BEEF-vdW predicts that neutral tin on the selenium site (Sn_Se) (site 2 of 3) in Pb3SnSe4 [Pmn2_1, orthorhombic] (simulation box of 32 atoms) has a calculated ε(lowest unoccupied) − ε(highest occupied) of 0.000 eV.